Simulation summary

- CCHCH₂CCCHC adsorbed on the Ir (111) facet: rev-vdW-DF2 net Bader charge of the adsorbate -0.89 e, change in work function due to adsorption of one adsorbate per 1.03 nm² -1.10 eV, upper end of the adsorbate's harmonic vibrational spectrum 3064 cm-1
- orthorhombic antipolar Hf₀.₅Zr₀.₅O₂ (space group No. 61, Pbca) containing calcium on 3.12% of its cation sites and charge-balancing oxygen vacancies on 1.56% of its O sites, clamped to the polar phase's (001) plane at -2% biaxial strain, in its own lowest orientation, one quasi-random Zr16Hf15CaO63 cell: r2SCAN+rVV10 (remark: not checked against measurements) smallest of the three pseudocubic lattice parameters 4.944 Å, intermediate pseudo-cubic cell parameter 5.148 Å, length of the longest pseudocubic cell edge 5.257 Å
- amorphous In-Zn oxide (In:Zn = 1:2), Zn atom (bonded to 5 O at 1.96 to 2.21 Å), defect-free, quenched sample 1: r2SCAN with semicore states (remark: such values missed their lab check; a learned potential made the glass) ⁶⁷Zn C_Q 12.1 MHz
- OH-covered monoclinic HfO₂(1̄11) (2.3 terminal OH nm⁻², 2.3 bridging OH nm⁻²), band of the O-H stretch of hydrogen-bonded OH bonded to two Hf (one mode per cell) at the reacting site after the step O-H* + HfCl4 → O-HfCl3* + HCl, 1.3 nm² cell: r2SCAN+rVV10 (remark: the product may have lower forms) average length of the stretching bonds 1.001 Å, Cartesian IFC between the bonded atoms in the bond direction 32.8 eV/Å², HB length (H...O) 1.72 Å
- InGaZnO₄ (indium gallium zinc oxide) [P2/m, no. 10], Al(Ga)-V(Zn) complex, Ga and Zn ordered in rows, charge -2, C1 symmetry, local vibrational mode: the only one found about its light atoms, mainly a stretch of O-Al: RPBE at r2SCAN's lattice (remark: its lab check passed, but had no case like this) vibrational frequency in the harmonic approximation 770 cm-1
- freestanding ZrO₂ membrane with (111) faces and 2 cation layers, derived from the monoclinic P21/c polymorph, bare: one-shot HSE06 on r2SCAN+rVV10 orbitals and geometries (remark: not checked against measurements) surface energy per unit area (mean of both faces) 1.22 J m⁻², relative energy ΔE referenced to monoclinic P21/c bulk 941.8 meV per cation
- gas-phase reaction TiCp2Me2 + H2O → TiCpMe2(OH) + CpH: transition-state theory on ωB97M-V//PBE0-D3(BJ) (remark: not checked against measurements; the barrier from the reactants' complex may be much higher) log10 of the effective first-order rate constant in s⁻¹ for 100 Pa of coreactant at 200 °C -8.0, log10 of the effective first-order rate constant in s⁻¹ for 100 Pa of coreactant at 300 °C -6.1, log10 of the effective first-order rate constant in s⁻¹ for 100 Pa of coreactant at 400 °C -4.7
- amorphous In-Ga-Zn oxide (In:Ga:Zn = 5:1:3), In atom (neighbours O at 2.09, 2.18, 2.27, 2.28 and 2.40 Å; H at 1.78 Å; nearest metal Zn at 2.92 Å; 1.78 Å from the defect) at interstitial H (charge -1; as H on metal; nearest metals In at 1.8 Å, Zn at 1.9 Å, In at 2.7 Å, Zn at 2.8 Å and Zn at 3.6 Å): LAK on r2SCAN geometries (remark: such values missed their lab check, which had only other elements; a learned potential made the glass; usually not the lowest form at this charge) quadrupole coupling constant C_Q of ¹¹⁵In -358 MHz, quadrupolar asymmetry parameter ηQ 0.57
- gaseous (bis(trimethylsilyl)amido)diethylindium (InEt2(hmds)), C atom (bonded to 3 H and Si; C-Si 1.88 Å; one of 4 alike), isolated molecule: r2SCAN on r2SCAN+rVV10 geometries ground-state Bader charge of C -0.66 e, net Bader charge of the core-ionized carbon atom, core-hole charge included -1.36 e
- gas-phase ligand exchange Pt(CH3)2(cod) + Si2H6 → PtH(CH3)(cod) + CH3SiH2SiH3, cod: 1,5-cyclooctadiene: PBE0-D3(BJ)//ωB97X-D3(BJ) (remark: not checked against measurements; part of the path wasn't followed, so the barrier may be higher) enthalpy of the singlet transition state for step 2 of 2 relative to the separated reactants at 298 K 49.0 kJ/mol
- C [Fd3̄m, no. 227], point defect H(C), charge +1, H relaxed off the site, no free-carrier scattering, 1e20 defects/cm³, 300 K, relaxation-time approximation: PBEsol (partly with r2SCAN force constants) + T-matrix and Boltzmann transport (remark: the same calculation in r2SCAN missed its lab check on dopants that give free carriers; from a small supercell, whose images affect the defect strongly) frequency at which the cumulative κL reaches 50% of its total 5.8 THz, phonon MFP at 50% thermal conductivity accumulation 1200 nm
- BP [F4̄3m, no. 216], interstitial Frank partial, Burgers vector 1/3⟨111⟩, line along ⟨110⟩, fault plane (111), lowest core structure found, dipole array with cores 16 Å apart: r2SCAN (remark: not checked against measurements; the cell has little or no gap, so it may not be converged; an electronic state is unsure) mean core energy of the B and P cores for a core radius of one Burgers vector 1.736 eV/Å, total energy per unit length of dislocation line, E_core + Eel + ESF, B/P core average 2.221 eV/Å